Calculated properties

Compound  Case  Method  Remark  Result
gaseous GeCpCl3  name: trichloro(cyclopentadienyl)germane  B2GP-PLYP-D3(BJ)//ωB97X-D3(BJ)  not checked against measurements  vertical ionization energy 8.95 eV; adiabatic ionization energy 8.58 eV; vertical electron affinity 0.28 eV; adiabatic electron affinity 1.40 eV; anion vertical detachment energy 3.05 eV
gaseous Ti(OMe)2  name: dimethoxotitanium  r²SCAN-D4//ωB97X-D3(BJ)  not checked against measurements  vertical ionization energy 6.54 eV; adiabatic ionization energy 6.33 eV; vertical electron affinity 0.28 eV; adiabatic electron affinity 0.34 eV; anion vertical detachment energy 0.34 eV
gaseous FeCpH(CO)2  name: dicarbonyl(cyclopentadienyl)hydridoiron  ωB97M-V//ωB97X-D3(BJ)  not checked against measurements  vertical ionization energy 7.86 eV; adiabatic ionization energy 7.39 eV; anion vertical detachment energy 0.66 eV
gaseous BMeI2  name: diiodo(methyl)borane  CCSD(T)//ωB97X-D3(BJ)  -  vertical ionization energy 9.30 eV
gaseous Re(O)H  name: hydridooxorhenium  B2GP-PLYP-D3(BJ)//ωB97X-D3(BJ)  not checked against measurements; a ground state's spin is unsure  vertical ionization energy 9.03 eV; adiabatic ionization energy 8.42 eV; vertical electron affinity 1.05 eV; adiabatic electron affinity 1.18 eV
gaseous AlHFCl  name: chlorofluorohydridoaluminium  r²SCAN-D4//ωB97X-D3(BJ)  this method's mean absolute error is over its lab check's limit  vertical ionization energy 11.78 eV
gaseous GaH(OH2)  name: aquahydridogallium  PBE0-D3(BJ)//ωB97X-D3(BJ)  not checked against measurements  vertical ionization energy 7.59 eV; adiabatic ionization energy 7.27 eV; adiabatic electron affinity (the anion is in loosely held pieces) 0.40 eV; anion vertical detachment energy (the anion is in loosely held pieces) 0.63 eV
gaseous Rh(CNMe)  name: (methyl isocyanide)rhodium  B2GP-PLYP-D3(BJ)//ωB97X-D3(BJ)  not checked against measurements  vertical ionization energy 6.74 eV; adiabatic ionization energy 6.68 eV; vertical electron affinity 0.43 eV; adiabatic electron affinity 1.18 eV
gaseous InH2(SMe)  name: dihydrido(methanethiolato)indium  B2GP-PLYP-D3(BJ)//ωB97X-D3(BJ)  not checked against measurements  vertical ionization energy 8.92 eV; adiabatic ionization energy 8.43 eV; vertical electron affinity 0.11 eV; adiabatic electron affinity 0.68 eV; anion vertical detachment energy 1.47 eV
gaseous NbF5(OH2)  name: aquapentafluoroniobium  B2GP-PLYP-D3(BJ)//ωB97X-D3(BJ)  not checked against measurements; an electronic state is unsure  vertical ionization energy 14.41 eV
gaseous SeO3  name: selenium trioxide  PBE0-D3(BJ)//ωB97X-D3(BJ)  -  vertical ionization energy 12.72 eV
gaseous NF2Cl  name: chlorodifluoroamine  PBE0-D3(BJ)//ωB97X-D3(BJ)  -  vertical ionization energy 11.94 eV
gaseous CoCl(CO)  name: carbonylchlorocobalt  r²SCAN-D4//ωB97X-D3(BJ)  not checked against measurements  vertical ionization energy 9.35 eV; adiabatic ionization energy 9.20 eV; adiabatic electron affinity 1.99 eV; anion vertical detachment energy 2.10 eV
gaseous HfCp2(OMe)2  name: bis(cyclopentadienyl)dimethoxohafnium  PBE0-D3(BJ)//ωB97X-D3(BJ)  not checked against measurements  vertical ionization energy 7.83 eV; adiabatic ionization energy 7.38 eV
gaseous AlH2(NCO)  name: dihydrido(isocyanato)aluminium  ωB97M-V//ωB97X-D3(BJ)  not checked against measurements  vertical ionization energy 10.75 eV; adiabatic ionization energy 10.53 eV; vertical electron affinity 0.14 eV; adiabatic electron affinity 0.57 eV; anion vertical detachment energy 1.44 eV
gaseous TiF2(NH3)  name: amminedifluorotitanium  PBE0-D3(BJ)//ωB97X-D3(BJ)  not checked against measurements  vertical ionization energy 6.76 eV; adiabatic ionization energy 6.46 eV; vertical electron affinity 0.29 eV; adiabatic electron affinity 0.37 eV; anion vertical detachment energy 0.38 eV
gaseous Fe(acac)2  name: bis(acetylacetonato)iron  r²SCAN-D4//ωB97X-D3(BJ)  not checked against measurements  vertical ionization energy 6.72 eV; adiabatic ionization energy 6.36 eV; adiabatic electron affinity 0.29 eV
gaseous SiMe2Br  name: bromodimethylsilicon  CCSD(T)//ωB97X-D3(BJ)  not checked against measurements  vertical ionization energy 7.80 eV; adiabatic ionization energy 6.71 eV; vertical electron affinity 0.91 eV; adiabatic electron affinity 1.71 eV; anion vertical detachment energy 2.37 eV
gaseous BMeCl2  name: dichloro(methyl)borane  PBE0-D3(BJ)//ωB97X-D3(BJ)  -  vertical ionization energy 11.22 eV; adiabatic ionization energy 10.72 eV
gaseous Al(NCO)  name: (isocyanato)aluminium  PBE0-D3(BJ)//ωB97X-D3(BJ)  not checked against measurements  vertical ionization energy 9.25 eV; adiabatic ionization energy 9.02 eV
gaseous GeF4(NHMe2)  name: (dimethylamine)tetrafluorogermanium  PBE0-D3(BJ)//ωB97X-D3(BJ)  not checked against measurements  vertical ionization energy 11.63 eV; adiabatic ionization energy (the cation is in loosely held pieces) 8.72 eV; adiabatic electron affinity (the anion is in loosely held pieces) 0.87 eV; anion vertical detachment energy (the anion is in loosely held pieces) 3.98 eV
gaseous InH2(SiMe3)  name: dihydrido(trimethylsilyl)indium  r²SCAN-D4//ωB97X-D3(BJ)  not checked against measurements  vertical ionization energy 8.32 eV; adiabatic ionization energy (the cation is in loosely held pieces) 6.52 eV; vertical electron affinity 0.60 eV; adiabatic electron affinity 0.81 eV; anion vertical detachment energy 1.33 eV
gaseous Hnacnac  name: N,N'-dimethyl-2,4-pentanediimine (enamine)  r²SCAN-D4//ωB97X-D3(BJ)  this method's mean absolute error is over its lab check's limit  vertical ionization energy 6.89 eV
gaseous SiF2BrI  name: bromodifluoroiodosilane  ωB97M-V//ωB97X-D3(BJ)  -  vertical ionization energy 10.37 eV; adiabatic ionization energy 10.13 eV